a-SiO2 with CH3 bonded to surface Si at 4.1 groups/nm², C atom (in a molecule with no bond to the surface; bonded to 2 H and 2 C) of intact adsorbed (3-aminopropyl)triethoxysilane, areal coverage of 0.69 per square nanometer
functional: HSE06 ΔSCF on r2SCAN+rVV10 geometries
remark: its lab check passed, but had no case like this; one small patch, and a learned potential made the glass
carbon 1s ionisation energy referred to the adsorbate-free surface's vacuum level after calibration against a single measured line: 289.26 eV

a-InGaZnO4 (low density, 4.75 g/cc), O atom (neighbours Zn at 1.85 Å (which has 3 O), Ga at 1.90 Å (4 O), In at 2.12 Å (3 O); 2.68 Å from the defect) at an O vacancy (charge 0; the missing O was bonded to 2 In and 1 Zn; nearest metals In at 2.1 Å, In at 2.2 Å, Zn at 2.5 Å, Zn at 2.8 Å and Zn at 3.6 Å), broadening of 1 eV, energy axis shifted so the ZnO peak matches experiment
functional: r2SCAN with a full core hole
remark: not checked against measurements; a learned potential made the glass
O K-edge absorption cross section at the 1st of 4 peaks: 1.15 Mb
σ_abs at O K-edge peak 2 of 4: 0.63 Mb
σ_abs at the 3rd of 4 O K-edge peaks: 0.42 Mb
O K-edge absorption cross section at the 4th of 4 peaks: 0.43 Mb

dissociation of adsorbed SiBr3N(CH3)2 into SiBr2N(CH3)2* and Br* on Si-terminated t-WSi2(112) (tetragonal)
functional: rev-vdW-DF2
remark: not checked against measurements
energy change of the surface reaction, each species adsorbed on its own: -1.65 eV

AlN(0001) with three F for every four top Al atoms and adsorbed NH3, adsorbed as the whole molecule, 1.00 per square nanometre
functional: r2SCAN+rVV10
remark: the slab has an unscreened polarization field; a bond of the surface opens
min. d(N–Al), adsorbate N to surface Al: 1.95 Å
shortest hydrogen bond donated by the adsorbate's N-H group, H···F distance: 1.94 Å
largest change in N-H bond length on adsorption: 0.014 Å

homogeneous gas reaction in which SiH3N(CH3)2 and SiH2I2 swap ligands to yield SiH3I and SiH2IN(CH3)2
functional: ωB97X-D3(BJ)
entropy change from separated reactants to the transition state on the singlet potential energy surface at 298 K and 1 bar: -196.8 J/(mol K)
zero-point energy of the singlet transition state relative to the separated reactants: 10.8 kJ mol⁻¹

surface reaction RuCl2_ads + H_ads → RuCl_ads + HCl_ads on Ru/Si-terminated CsCl-structure RuSi(110)
functional: RPBE//rev-vdW-DF2
reaction barrier referenced to the separately adsorbed reactants: 1.52 eV

HfO2 (Pca2_1, No. 29), N substitutional on O (NO), charge 0, spin 1/2, on the O site with 3 Hf at a mean 2.10 Å, about C1 symmetry, nucleus: Hf with 1 N at 2.10 Å and 6 O at 2.11 to 2.24 Å, 2.1 Å from the atom with the most spin
functional: DFT-HSE06
remark: the electron may be partly the host's own
net unpaired spin inside the atomic Voronoi polyhedron: -0.002 electrons
net s-electron spin within the atom's projector augmented-wave sphere: -0.001 electrons
l = 1 component of the spin population in the atom's PAW sphere: -0.001 electrons
d contribution to the site's PAW-sphere spin magnetisation: -0.004 electrons

C (Fd-3m, No. 227), substitutional O dopant (OC)
functional: r2SCAN with HSE06 band edges
remark: a lower state may be missing
E_ZPL (electron capture, initial charge +1): 3.19 eV
Franck–Condon shift for electron capture at charge +1: 1.17 eV
mean phonon energy of the q → q − 1 electron-capture transition with q = +1: 55 meV
HR factor S, lower limit (e⁻ capture, charge state +1): 21.3
classical nonradiative multiphonon (NMP) barrier for electron capture in charge state +1: 0.87 eV
spectral width of the emission at T = 300 K (e⁻ capture, initial q = +1): 0.67 eV